First-principles data

Q: What does PBE+D3(BJ) give for Mo1 Nb1 Se8 W2 (Pmm2, #25) (+0.75% (010) biaxial strain)?
A: The V/N is 20.3 Å3/atom.

Q: What does TASK give for C2 Ge1 Sn1 (Cm, #8) (+0.5% (001) biaxial strain)?
A: The m$_h$* (harmonic average over directions) is 0.377 mₑ.

Task: estimate the SevenNet-0 (machine-learned potential) result for Mg3CdZn2O6 (Pm).
Answer: ΔE$_f$ -1.97 eV per atom

Q: What does DFT-LDA give for a sheet of HfSnS3Se (remark: doubtful)?
A: The E$_{vac}$ − E$_F$ is 6.34 eV.

Q: What does HSE06@PBE give for scheelite-type ZrGeO$_4$ (-1.2% (110) biaxial strain)?
A: The calculated band-gap energy is 6.00 eV.

Task: estimate the LDA+SOC result for B4 N3 P1 (Amm2, #38) (remark: doubtful).
Answer: electron effective mass 0.81 mₑ

Task: estimate the PET-OMat-S (machine-learned potential) result for Mo1 Nb2 Ru9 (P4/mmm, #123) (under biaxial strain of -4.5% in the (110) plane, other dimensions fixed).
Answer: strain energy 133.8 meV atom⁻¹ and mean in-plane stress σ$_∥$ (positive = tensile) -36.86 GPa

Q: What does GGA-PBE give for Pb2SnNb3O9 (P4/mmm)?
A: The D(E) averaged from about 0.4 eV below to about 0.4 eV above E$_F$ is 0.367 states/eV per atom.